r2SCAN gives the (101) surface of CsNa3S10 [P21/c] a specific surface energy of 0.20 J/m². r²SCAN+rVV10 gives BiFeInTe$_{4}$ (bismuth iron indium telluride) [Pc] a calculated min. direct gap of 0.31 eV. r2SCAN predicts that beta-TeO2 [Pbca] has a net magnetic moment μ of 0.00 Bohr magnetons per atom. r²SCAN+U+rVV10 gives FeWBr$_{3}$Cl$_{3}$ [Cc] a maximum local magnetic moment of 3.60 μ_B, a μ_0M_s of 0.00 T and an energy change from FM to the most stable non-FM ordering of -9 meV per magnetic atom. r2SCAN gives CuTaTe3 [P2/m] a crystal density of 7.71 g/cm³, a cohesive energy of the solid of 3.99 eV atom⁻¹ and a density of states at the Fermi level of 0.359 per eV per atom. r2SCAN gives the Hf-Sn compound HfSn$_{3}$ [Cmmm] an atomic volume of 25.9 Å³/atom. r2SCAN predicts that Sc$_{4}$Mo$_{2}$C$_{3}$O$_{3}$ [P$\bar{3}$m1] has a ΔH$_{f}$ of -1.77 eV atom⁻¹. PBEsol gives Sc$_{2}$V$_{5}$Co$_{6}$Sb$_{7}$ (scandium vanadium cobalt antimonide) [I$\bar{4}$m2] (remark: the magnetic order is undecided) a maximum local magnetic moment of 1.15 μ_B, a μ_0M_s of 0.12 T, an absolute value of the spin polarization at E$_{F}$ of 89 % and an energy change from FM to the most stable non-FM ordering of 0.0 meV per magnetic atom. r2SCAN predicts that Ta2Ru [I4/mmm] (no spin) has a crystal density of 15.56 g/cm³, a cohesive energy of the solid of 7.74 eV atom⁻¹ and a density of states at the Fermi level of 0.956 per eV per atom. r²SCAN+U+rVV10 predicts that TiW$_{2}$O$_{7}$ (titanium tungsten oxide) [Pc] has a calculated bandgap energy of 1.03 eV. r²SCAN+U predicts that BaFe$_{2}$TiO$_{6}$ (barium iron titanium oxide) [C2/m] has a maximum local magnetic moment of 3.89 μ_B, a μ_0M_s of 0.00 T and an energy change from FM to the most stable non-FM ordering of -110.3 meV per magnetic atom. r2SCAN predicts that the Mg-Mo-Co compound MgMoCo [Pc] has a ΔH$_{f}$ of 0.07 eV atom⁻¹.